(201) orthorhombic barium metatantalate surface [Pmma], terminated by a half layer of O over TaO, from the bulk band edges | DFT-r2SCAN | IP 6.72 eV
(201) orthorhombic AuBaSeF surface [Cmme], terminated by Ba over Se, from the bulk band edges | DFT-HSE06 | IP 4.12 eV
(110) tetragonal Zn₂CdMgO₄ surface [I-42m], terminated by MgCdO₂ over O, from the bulk band edges | DFT-HSE06 | IP 6.10 eV
TiAuIn [F-43m], (100) surface, ending in Au over TiIn, from the bulk band edges | DFT-r2SCAN | IP 4.88 eV
TlF3 [Pnma], (010) surface, ending in F over TlF, from the bulk band edges | DFT-HSE06 | IP 11.28 eV
(100) half-Heusler NiScSb surface, terminated by a half layer of Ni over ScSb, from the bulk band edges | DFT-r2SCAN | IP 3.80 eV
(001) tetragonal BeGeSb₂ surface [I-42d], terminated by a half layer of Sb over BeGe, from the bulk band edges | r²SCAN+rVV10 | IP 4.53 eV
(011) orthorhombic Sn₂BaS₅ surface [Pccn], terminated by S over S and S, from the bulk band edges | r²SCAN+rVV10 | IP 6.28 eV
(001) monoclinic PrLiO₂ surface [P2₁/c], terminated by O over LiPrO, from the bulk band edges | DFT-r2SCAN (remark: 4f levels left out) | IP 5.66 eV
(001) tetragonal Sn₂PtRuNb₂ surface [I-42d], terminated by Nb₂Sn₂ over RuPt, from the bulk band edges | DFT-r2SCAN | IP 4.71 eV
B-V2O5 [C2/c], (100) surface, ending in O over V, from the bulk band edges | DFT-r2SCAN | IP 9.00 eV
(100) tetragonal ZnCdMg₃₀O₃₂ surface [P4/mmm], terminated by Mg₈O₈ over Mg₈O₈ and Mg₈O₈, from the bulk band edges | DFT-HSE06 | IP 5.46 eV
(100) triclinic Mo₃MgS₄ surface [P-1], terminated by Mg over S, from the bulk band edges | DFT-r2SCAN | IP 4.75 eV
(10-2) monoclinic MoSbOF₉ surface [P2₁/c], terminated by F over F, from the bulk band edges | r²SCAN+rVV10 | IP 10.27 eV
NaHF2 [Pnnm], (001) surface, ending in NaHF2 over NaHF2, from the bulk band edges | DFT-r2SCAN | IP 8.72 eV
(101) chalcopyrite zinc germanium diarsenide surface [I-42d], terminated by a half layer of As over Zn, As and Ge, from the bulk band edges | DFT-HSE06 | IP 4.82 eV
(110) tetragonal BiCa₂ surface [I4/mmm], terminated by a half layer of Ca over CaBi, from the bulk band edges | DFT-HSE06 | IP 2.49 eV
(110) orthorhombic calcium pyroniobate surface [Cmc2₁], terminated by O over Nb and O, from the bulk band edges | DFT-r2SCAN | IP 6.65 eV
(0001) hexagonal ZnKSb surface [P6₃/mmc], terminated by a half layer of K over ZnSb, from the bulk band edges | r²SCAN+rVV10 (remark: The ionisation energy lies outside the usual range, so it may be wrong) | IP 1.46 eV
AgZn2GaO4 [I-42m], (110) surface, ending in AgGaO2 over O, from the bulk band edges | DFT-r2SCAN | IP 5.64 eV
(10-1) monoclinic SnSrBa₂Se₄ surface [P2/m], terminated by BaSnSe₂ over Se, from the bulk band edges | DFT-HSE06 | IP 4.84 eV
(110) monoclinic magnesium metaphosphate surface [C2/c], terminated by O over P, from the bulk band edges | DFT-HSE06 | IP 11.51 eV
(112) tetragonal aluminum orthoarsenate surface [I-4], terminated by a half layer of O over AlAs, from the bulk band edges | DFT-HSE06 | IP 11.56 eV
(11-1) monoclinic sodium orthothioborate surface [C2/c], terminated by S over Na, from the bulk band edges | DFT-r2SCAN | IP 5.05 eV
Nb3Se5Cl7 [P21/m], (001) surface, ending in Se over Nb, 2 Cl, 2 Cl and Cl, from the bulk band edges | DFT-HSE06 | IP 6.48 eV
(10-11) trigonal Zn₂Cu₂Ca₃P₄ surface [P-3m1], terminated by Ca (out of CaP) over Cu, P (out of CaP) and P, from the bulk band edges | DFT-HSE06 | IP 2.33 eV
(110) monoclinic HgCu₂SiTe₃Se surface [Cm], terminated by a half layer of Hg over Te, Cu and Se, from the bulk band edges | DFT-HSE06 | IP 4.80 eV
(331) antifluorite dilithium oxide surface, terminated by Li over O, from the bulk band edges | DFT-HSE06 | IP 5.55 eV
CsMgH3 [R-3m], (10-11) surface, ending in half a plane of CsH over Cs, from the bulk band edges | DFT-r2SCAN | IP 3.80 eV
Bi3In5S12 [C2/m], (10-1) surface, ending in S over S and In, from the bulk band edges | DFT-r2SCAN | IP 6.13 eV
Ga2GeS [I-42d], (110) surface, ending in Ga2GeS over Ga2GeS, from the bulk band edges | DFT-r2SCAN | IP 5.19 eV
(110) orthorhombic Al₂GeO₅ surface [Cmcm], terminated by 2 O over O, from the bulk band edges | DFT-r2SCAN | IP 7.59 eV